[HSE06 on r2SCAN+rVV10 geometries] polar orthorhombic (Pca21) ZrO2 with Ge on 6.25% of the cation sites and Ce on 6.25% of the cation sites, stress-free, one quasi-random Zr28Ge2Ce2O64 cell, uniform polarization reversal through the tetragonal structure (remark: not checked against measurements; the reversed state isn't stable): barrier to reach the tetragonal phase = 1.6 meV per formula unit
[RPBE on rescaled rev-vdW-DF2 geometries] outward migration of atomic silicon at the aluminum-terminated (110) surface of Al3Ti, 1.4 Si atoms/nm², from its most stable site up to 2.15 Å deep to that on the surface (remark: not checked against measurements; metastable, as a structure with a displaced host atom lies over 1 eV lower; the saddle leads to a state with a displaced host atom; not the effective barrier, as the route passes a lower minimum that would trap the atom): energy of the saddle point relative to the starting site (without zero-point energy) = 0.15 eV
[PBEsol on HSE06 geometries] ferroelectric orthorhombic hafnium(IV) oxide, carbon on the oxygen site paired with carbon on the oxygen site, charge -1, spin 1/2, on the O site with 4 Hf at a mean 2.18 Å and the O site with 4 Hf at a mean 2.18 Å, about C1 symmetry, nucleus: Hf with 6 O at 2.04 to 2.26 Å and 1 C at 2.45 Å, 3.55 Å from the atom with the most spin, mean of 2 alike (remark: hardly checked against measurements for such a metal; the electron may be partly the host's own; the orbital term is left out, and may be large; the isotropic part lacks core polarization): isotropic ¹⁷⁷Hf hyperfine coupling a = 78.5 MHz, axial ¹⁷⁷Hf hyperfine coupling b (A∥ = a + 2b) = 5.69 MHz
[HSE] elemental silicon-I, substitutional selenium dopant paired with oxygen at an interstitial site, charge +1, spin 1/2, about Cs symmetry, nucleus: Si with 4 Si at 2.35 to 2.36 Å, 5.83 Å from the atom with the most spin, mean of 2 alike (remark: probably depends on the cell's size): net spin on the atom (in its Voronoi cell) = 0.008 electrons, net s spin on the atom (in its PAW sphere) = 0.002 electrons, net p spin on the atom (in its PAW sphere) = 0.002 electrons